Computed values

hydroxylated (101) face of α-cristobalite SiO2 with 4.9 OH nm⁻² present as single silanols, band of the S-H stretch of SH bonded to Hf (one mode per cell) at the reacting site after the step O-Hf(OMe)3* + H2S → O-Hf(OMe)2(SH)* + MeOH (earlier: Hf(OMe)4 monomer binds at O-H and loses OMe as MeOH), supercell cross-section 1.6 nm²; r2SCAN+rVV10 (remark: not checked against measurements; the product may have lower forms); infrared intensity (per cell, field normal to the surface): 0.2 km/mol